B1 lanthanum antimonide
functional: r²SCAN+rVV10
shear modulus G: 34 GPa
elastic modulus (E): 84 GPa

Zr<sub>2</sub>CuSb<sub>3</sub> (zirconium copper antimonide) (P2<sub>1</sub>/m)
functional: r²SCAN+rVV10
shear modulus G: 48 GPa
elastic modulus (E): 122 GPa

LaIrSi<sub>3</sub> (lanthanum iridium silicide) (I4mm)
functional: r2SCAN meta-GGA
shear modulus G: 73 GPa
elastic modulus (E): 184 GPa

Y<sub>2</sub>B<sub>4</sub>C (Pbam)
functional: r2SCAN meta-GGA
shear modulus G: 122 GPa
elastic modulus (E): 293 GPa

CaGeTe<sub>2</sub> (Pm)
functional: r²SCAN+rVV10
shear modulus G: 19 GPa
elastic modulus (E): 49 GPa

La-Ir-Cu compound La<sub>2</sub>IrCu<sub>3</sub> (R-3m)
functional: r2SCAN meta-GGA
shear modulus G: 20 GPa
elastic modulus (E): 58 GPa

Ba<sub>2</sub>Sr<sub>6</sub>MnTi<sub>7</sub>O<sub>24</sub> (Cmm2)
functional: r²SCAN+U
shear modulus G: 113 GPa
elastic modulus (E): 276 GPa

CsCl-type IrGa (Pm-3m)
functional: r2SCAN meta-GGA
shear modulus G: 69 GPa
elastic modulus (E): 188 GPa

W-Ru-Ga compound WRu<sub>4</sub>Ga<sub>3</sub> (R-3m)
functional: r2SCAN meta-GGA
shear modulus G: 108 GPa
elastic modulus (E): 284 GPa

La<sub>3</sub>Al<sub>4</sub>Si<sub>6</sub> (lanthanum aluminum silicide) (P-3m1)
functional: r2SCAN meta-GGA
shear modulus G: 41 GPa
elastic modulus (E): 105 GPa

Cu<sub>2</sub>BeSiTe<sub>4</sub> (I-42m)
functional: r²SCAN+rVV10
shear modulus G: 32 GPa
elastic modulus (E): 81 GPa

MgCo<sub>2</sub>Mn<sub>2</sub>O<sub>8</sub> (magnesium cobalt manganese oxide) (Imm2)
functional: r²SCAN+U
shear modulus G: 74 GPa
elastic modulus (E): 191 GPa